Computed values

B4Ta2Ti [No. 71] / DFT-r2SCAN / mean Bader basin volume (Ti): 8.4 Å³ / mean Bader basin volume (Ta): 12.9 Å³ / mean Bader basin volume (B): 9.1 Å³
CrO9V3 [No. 15] / r2SCAN+U / mean Bader basin volume (Cr): 7.6 Å³ / mean Bader basin volume (V): 7.7 Å³ / mean Bader basin volume (O): 17.1 Å³
CoF4Tl2 [No. 12] / r2SCAN+U / mean Bader basin volume (Tl): 27.5 Å³ / mean Bader basin volume (Co): 8.8 Å³ / mean Bader basin volume (F): 13.4 Å³
Cl4Cs2I2V [No. 71] / r2SCAN+U+rVV10 / mean Bader basin volume (Cs): 37.2 Å³ / mean Bader basin volume (V): 9.1 Å³ / mean Bader basin volume (I): 44.9 Å³ / mean Bader basin volume (Cl): 30.6 Å³
B7Mg [No. 74] / DFT-r2SCAN / mean Bader basin volume (Mg): 5.0 Å³ / mean Bader basin volume (B): 8.3 Å³
C2H9Cl2N5 [No. 14] / r2SCAN+rVV10 / mean Bader basin volume (C): 4.3 Å³ / mean Bader basin volume (H): 2.7 Å³ / mean Bader basin volume (N): 14.7 Å³ / mean Bader basin volume (Cl): 32.9 Å³
Ag4InSb [No. 216] / DFT-r2SCAN / mean Bader basin volume (Ag): 18.4 Å³ / mean Bader basin volume (In): 22.1 Å³ / mean Bader basin volume (Sb): 27.1 Å³
La2Mg6Si3 [P-62m] / DFT-r2SCAN / mean Bader basin volume (La): 25.5 Å³ / mean Bader basin volume (Mg): 8.9 Å³ / mean Bader basin volume (Si): 42.5 Å³